First-principles data

When ZnHfN2 in P3m1 is calculated with G0W0 with spin-orbit coupling, the calculated band gap is 3.34 eV.